Calculated properties

With HSE06, we obtain for the (110) surface plane of CaC<sub>2</sub> [I4/mmm, #139] (CaC<sub>2</sub> termination above CaC<sub>2</sub>, from the bulk band edges) an E<sub>vac</sub> − E<sub>VBM</sub> of 5.83 eV.
Calculations on interstitial N in HfSiO4 [I41/amd] with r2SCAN with HSE06 band edges yield a ZPL energy for electron capture by the 0 charge state of 4.21 eV, a relaxation energy for electron capture in charge state 0 of 1.58 eV, an average phonon energy ⟨ħω⟩ for electron trapping at a defect of charge 0 of 78 meV, a lower bound on the HR factor for electron capture at charge 0 of 20.1, a classical barrier for electron capture by multiphonon emission at a center of charge 0 of 1.10 eV and a PL peak position for radiative electron capture by the 0 charge state of 2.63 eV.
Calculations on a missing S atom (VS) in RhSbS<sub>3</sub> [Pnma, #62] (Wyckoff 4c, x = 0.17, y = 0.25, z = 0.49, in the chemical potential limit that most favors the defect) with r2SCAN with HSE06 band edges yield an energy of formation for net charge +2 with the electron chemical potential at the VBM of 1.03 eV, an energy of formation for net charge +1 with the electron chemical potential at the VBM of 1.47 eV, an energy of formation for net charge 0 with the electron chemical potential at the VBM of 1.64 eV, an energy of formation for net charge -1 with the electron chemical potential at the VBM of 2.49 eV and an energy of formation for net charge -2 with the electron chemical potential at the VBM of 3.12 eV.
With DD-RSH-CAM, we obtain for a missing Cu atom (VCu) in CuAlSnSe<sub>4</sub> [I-4, #82] an acceptor level (-1/0) above E<sub>v</sub> of 0.07 eV and an acceptor level (-1/0) below E<sub>c</sub> of 1.91 eV.
Calculations on dilute O at the C position (OC) in LaB<sub>2</sub>C<sub>2</sub> [P4/mbm, #127] with r²SCAN (remark: with a chemical potential of -0.46 eV for the replaced atom) yield a solution energy relative to the elemental solute of -2.00 eV.
With r2SCAN with HSE06 band edges, we obtain for an Al interstitial (Al<sub>i</sub>) in AgAlO<sub>2</sub> [P6<sub>3</sub>/mmc, #194] (Δμ from equilibrium with the host's decomposition products) (remark: further charges may be stable) a formation energy ΔE<sub>f</sub> with the Fermi level at the center of the bandgap of 8.02 eV.
With r2SCAN+rVV10 with HSE06 band edges, we obtain for F at the Cl position (FCl) in BaPtCl<sub>6</sub> [C2/c, #15] (8f position, fractional coordinates 0.2, 0.49, 0.5, with the compound's decomposition products as reservoirs) (remark: further charges may be stable) an energy of formation for net charge 0 with the electron chemical potential at the VBM of 0.67 eV.
Calculations on the (001) surface plane of TiPt<sub>5</sub>Ga [P4/mmm, #123] (2 Pt termination above TiPt) with r²SCAN yield a WF of 5.02 eV.
Calculations on the (100) surface plane of NbCoIrZn [F-43m, #216] (half a plane of CoIr termination above NbZn) with r²SCAN yield a sphere-integrated magnetisation of the outermost cobalt atoms of 1.66 μ_B.
With HSE06, we obtain for the (100) surface plane of TlTaS<sub>3</sub> [Pnma, #62] (Tl (out of TlS) termination above S, half a plane of S, Ta, TlS, S (out of TlS) and Ta, from the bulk band edges) an E<sub>vac</sub> − E<sub>VBM</sub> of 4.68 eV.
With HSE06, we obtain for a complex of a missing Si atom and F at the O position (VSi–FO) in α-quartz SiO<sub>2</sub> [P3<sub>2</sub>21, #154] (remark: F_O–v_Si(-3) may not be converged) a triple acceptor level (-3/-2) above E<sub>v</sub> of 4.87 eV and a triple acceptor level (-3/-2) below E<sub>c</sub> of 2.92 eV.
With r2SCAN+rVV10 with HSE06 band edges, we obtain for Ge on As's site in ScAsS3 [Pnma] (in the growth that favours it most) (remark: further charges may be stable) a formation energy ΔE<sub>f</sub> with the Fermi level at the center of the bandgap of 0.70 eV.
With r2SCAN with HSE06 band edges, we obtain for a missing Ca atom (VCa) in insoluble anhydrite (CaSO<sub>4</sub>) (at the defect's most favorable μ limit) (remark: further charges may be stable) an energy of formation for net charge -1 with the electron chemical potential at the VBM of 4.35 eV and an energy of formation for net charge -2 with the electron chemical potential at the VBM of 6.96 eV.
With r2SCAN+rVV10 with HSE06 band edges, we obtain for Zr at the La position (ZrLa) in TlLaGeSe<sub>4</sub> [Pbca, #61] an unpaired electron count at charge +1 of 0.00, an unpaired electron count at charge 0 of 1 and an unpaired electron count at charge -1 of 0.00.
With r2SCAN on a learned potential's paths, we obtain for Sc migration by the interstitial mechanism in Sc3SnC [Pm-3m] (path: the easiest) a diffusion barrier of 0.54 eV.
With HSE06, we obtain for the (11-1) surface plane of AgPdZr<sub>2</sub>F<sub>11</sub> [C2/m, #12] (PdF<sub>2</sub> termination above F, from the bulk band edges) a conduction band minimum below the vacuum level of 4.85 eV.